Calculated properties

| compound | symmetry | case | theory | remark | result |
|---|---|---|---|---|---|
| tetragonal Rb$_{2}$VF$_{2}$Br$_{4}$ | I4/mmm | - | HSE | - | largest atomic spin magnetic moment 1.006 μB |
| tetragonal AgCd$_{2}$GaS$_{4}$ | I$\bar{4}$2m | (100) slab, d$_{slab}$ = 14.4 Å | PET-OMAD-S (machine-learned potential) | - | γ$_{surf}$ 0.7 J/m² |
| tetragonal PtS (platinum monosulfide) | P4$_{2}$/m | point defect Sn$_\text{S}$, 1 in every 16 substituted | r2SCAN+SOC | doubtful: it includes the strain energy of another functional's geometry | energy of substitution 2.3 eV |
| rhombohedral Pt$_{6}$Zn$_{8}$Al | R$\bar{3}$ | (10$\bar{1}$1) slab, d$_{slab}$ = 11.7 Å | r²SCAN | - | density of electronic states g(E) within roughly 0.2 eV on either side of the Fermi level 0.341 states/eV per atom |
| trigonal Y$_{3}$AuZn$_{2}$ | P$\bar{3}$m1 | point defect Ni$_\text{Au}$, 1 in every 6 substituted | r²SCAN | - | density of electronic states g(E) within roughly 0.4 eV on either side of the Fermi level 0.654 states/eV per atom |
| rhombohedral Fe$_{6}$IrGa | R$\bar{3}$m | point defect Hg$_\text{Ga}$, 1 in every 4 substituted | GGA-PBEsol | - | cell length a 4.092 Å; cell length c 19.98 Å; mean dopant–neighbour distance over the 8 closest atoms 2.573 Å; volume change per atom 1.910 % |
| rhombohedral ordered Hf$_{0.25}$Zr$_{0.75}$S$_{2}$ | R$\bar{3}$m | 2D slab, thickness of 3 layers | r2SCAN+rVV10 | - | electron affinity (EA) 5.4 eV |
| orthorhombic LaO$_{2}$ | Amm2 | (010) slab, d$_{slab}$ = 3.7 Å | r²SCAN | - | ionisation energy 4.0 eV |
| tetragonal K$_{2}$MgGeS$_{4}$ | I$\bar{4}$2m | (100) slab, d$_{slab}$ = 11.4 Å | r²SCAN | - | γ$_{surf}$ 0.3 J/m² |
| monoclinic MnFe$_{3}$Ni$_{6}$ | P2$_{1}$/m | - | MEAM (force field) | - | V/N 11 Å³/atom |
| cubic K$_{2}$VBr$_{6}$ | Fm$\bar{3}$m | (111) slab, d$_{slab}$ = 11.7 Å | GGA-PBEsol | - | γ$_{surf}$ 0.1 J/m² |
| tetragonal MnFe$_{3}$ | I4/mmm | (100) slab, d$_{slab}$ = 3.4 Å | r²SCAN | doubtful: it includes the strain energy of another functional's geometry | γ$_{surf}$ 1.3 J/m² |